When Gd₅Po₂O₁₀Cl₃ (C2/m, No. 12) is calculated with r²SCAN, the theoretical minimum vertical gap between the valence and conduction bands is 3.72 eV and the theoretical E_gap with SO coupling is 3.25 eV.